First-principles data

Within r2SCAN+rVV10, Na3Y(CO3)3 (space group Ama2) is found to have a net magnetic moment of 0.00 μB per atom.

Within r2SCAN+rVV10, SnBi4Te7 (space group P-3m1, trigonal) is found to have a net magnetic moment of 0.00 μB per atom.